First-principles data

SiGeC2 [P3m1, No. 156], at 8 GPa / GFN1-xTB (tight binding) / calculated smallest direct gap: 3.403 eV
AgBC4N4 [P-43m, No. 215] / SevenNet-0 (machine-learned potential) / volume: 19.5 Å³ per atom
Ce2SnO [P4/nmm, No. 129] / SevenNet-0 (machine-learned potential) / formation energy: -1.80 eV per atom
ZnIn2SnSb4 [Amm2, No. 38] / SOGGA / volume: 32.3 Å³ per atom
MgAl2PbO6 [R3, No. 146] / GGA-PBEsol / bulk modulus: 176 GPa
Sc2SbAs [R-3m] / r2SCAN meta-GGA / density of states within about 0.2 eV of the Fermi level: 0.151 states/eV per atom / mean Fermi velocity: 6.640 10⁵ m/s / shear modulus (Hill average): 48.49 GPa / Young's modulus (Hill average): 121.0 GPa / elastic constant C11: 137.7 GPa / elastic constant C12: 43.07 GPa
RePd6Au2 [C2/m, No. 12], +1% biaxial strain in the (010) plane, other dimensions held / PET-OMat-S (machine-learned potential) / energy relative to the unstrained cell: 3.540 meV/atom / mean in-plane stress, positive in tension: 3.567 GPa
Zr3S5Se [R3, No. 146] / HSE06 hybrid DFT / calculated band gap: 1.56 eV